Simulation summary

MnRh2Ti (space group Fm-3m) was studied in GGA-PBEsol (remark: doubtful), where its mean Fermi velocity equals 3.608 10⁵ m/s.
CrB-type calcium monosilicide (space group Cmcm) was studied in DFT-LDA (remark: doubtful), where its mean Fermi velocity equals 3.395 10⁵ m/s.
Within r²SCAN+rVV10, CoPt (space group Pm3̄m) (remark: doubtful) is found to have a mean Fermi velocity of 4.446 10⁵ m/s.
CuSc (space group Cmcm) was studied in GGA-PBEsol (remark: doubtful), where its mean Fermi velocity equals 2.586 10⁵ m/s.